Simulation summary

BaPdAgSb$_{2}$ (P4/nmm), neutral Ba vacancy, 30-atom cell by r2SCAN+SOC → electronic density of states near the Fermi level (within about 0.4 eV) 0.409 states/eV per atom
Cu2SiSe3 (Cmc21), (100) surface, 17.2 Å film by DFT-HSE06 → surface energy per unit area 0.14 J m⁻²